Simulation summary

Formula & Case & Theory & Remark & O 1s binding energy shift without final-state effects, relative to the O average in the defect-free film [eV] & Initial-state O 1s core-level shift (CLS) from the same atom's binding energy in the pristine structure [eV] \\
\hline
low-density amorphous structure of InGaZnO4 at 4.75 grams per cubic centimetre & O atom (bonded to 1 Ga and 2 Zn; 3.45 Å from the defect) at an O vacancy holding two H (charge +2; as one H on metal and a hydroxyl; the missing O was bonded to 2 In and 1 Ga; nearest metals Ga at 1.7 Å, In at 2.0 Å, In at 2.3 Å, In at 3.6 Å and Zn at 4.6 Å) & r2SCAN & not checked against measurements; a learned potential made the glass; without the cell's charged background, about 0.2 eV higher per unit of positive charge; with the core hole its sign may differ & 0.15 & 0.14 \\